Simulation summary

With r2SCANh, we obtain for monoclinic Ag8Cd16Al8TeS31 in Cm a theoretical E_g^SOC of 2.22 eV, a crystal density of 4.42 g/cm^3 and a formation energy with respect to competing phases of 9 meV atom⁻¹.
Calculations on Hf2Ni in I4/mcm with r²SCAN yield a net spin moment of 0.00 Bohr magnetons per atom.